DFT results

r2SCAN meta-GGA run on PbHg2STe2 [Imm2] finished: density ρ = 6.963 g cm⁻³, mean distance to the closest neighbouring atom = 2.773 Å, length of lattice vector a = 4.532 Å, lattice parameter b = 4.765 Å, unit cell dimension c = 19.78 Å, average nearest-neighbor distance at the 4-coordinate Hg site = 2.791 Å